Calculated properties

MoIr2Cu (space group I4/mmm) by PBEsol → resistivity ρ at 300 K 13 micro-ohm cm
MgLaCu2 (space group Fm-3m), +2.4% biaxial strain in the (111) plane by HSE12s → density of states N(E) averaged over approximately E_F ± 0.2 eV 0.758 states/eV per atom, mean Fermi velocity ⟨v_F⟩ 4.229 10⁵ m/s, ⟨σ_∥⟩ (tension positive) 1.217 GPa